Calculated properties

According to r2SCAN ΔSCF, substitutional arsenic on the tin site in cassiterite (SnO₂) (charge +1, atom: Sn with 6 O at 2.03 to 2.13 Å, 3.2 Å from the defect) (remark: such values missed their lab check, which had only other elements) has a Sn 3d core-level shift relative to the perfect crystal of 0.54 eV, an initial-state Sn 3d binding-energy shift with respect to the pristine crystal of 0.58 eV and a final-state relaxation contribution to the Sn 3d BE shift from the perfect-lattice value of -0.04 eV.